First-principles data

Compound, Symmetry, Method, Theoretical bandgap [eV]
Gd2 O6 Se1, C2/c, DFT-HSE06, 5.1
N3 P1 Sr2, Cmce, DFT-HSE06, 3.4